First-principles data

La2Mn3Si5 (lanthanum manganese silicide) (P-1) | DFT-r2SCAN | mean Bader charge (La) 1.43 e | mean Bader charge (Mn) 0.25 e | mean Bader charge (Si) -0.72 e
β-magnesium silver antimonide | DFT-r2SCAN | mean Bader charge (Mg) 1.60 e | mean Bader charge (Ag) -0.34 e | mean Bader charge (Sb) -1.26 e
Ca3GaSn3 (C2/m) | DFT-r2SCAN | mean Bader charge (Ca) 1.35 e | mean Bader charge (Ga) -0.50 e | mean Bader charge (Sn) -1.19 e
Y-Mg-Al compound Y6MgAl5 (Cmmm) | DFT-r2SCAN | mean Bader charge (Y) 1.31 e | mean Bader charge (Mg) 0.86 e | mean Bader charge (Al) -1.75 e
La8GeAs3Te4 (R-3m) | r2SCAN+rVV10 | mean Bader charge (La) 1.59 e | mean Bader charge (Ge) -1.92 e | mean Bader charge (As) -1.79 e | mean Bader charge (Te) -1.35 e
Li4MnTiO6 (C2) | r2SCAN+U | mean Bader charge (Li) 0.90 e | mean Bader charge (Mn) 1.97 e | mean Bader charge (Ti) 2.35 e | mean Bader charge (O) -1.32 e
La2AlGe (lanthanum aluminum germanide) (P21/m) | DFT-r2SCAN | mean Bader charge (La) 1.22 e | mean Bader charge (Al) -0.40 e | mean Bader charge (Ge) -2.04 e
BiInGeO5 (C2/c) | DFT-r2SCAN | mean Bader charge (Bi) 2.02 e | mean Bader charge (In) 2.02 e | mean Bader charge (Ge) 2.43 e | mean Bader charge (O) -1.29 e
CaFeV(P2O7)2 (P1) | r2SCAN+U | mean Bader charge (Ca) 1.68 e | mean Bader charge (Fe) 1.57 e | mean Bader charge (V) 2.34 e | mean Bader charge (P) 3.88 e | mean Bader charge (O) -1.51 e
Mg-Hf-Pd-Bi compound MgHfPd2Bi2 (I-42d) | DFT-r2SCAN | mean Bader charge (Mg) 1.60 e | mean Bader charge (Hf) 1.70 e | mean Bader charge (Pd) -1.26 e | mean Bader charge (Bi) -0.40 e
La-Cu-Ga compound La8CuGa2 (C2/m) | DFT-r2SCAN | mean Bader charge (La) 0.64 e | mean Bader charge (Cu) -1.65 e | mean Bader charge (Ga) -1.74 e
Y2Si2O7 (Pnma) | DFT-r2SCAN | mean Bader charge (Y) 2.33 e | mean Bader charge (Si) 3.31 e | mean Bader charge (O) -1.61 e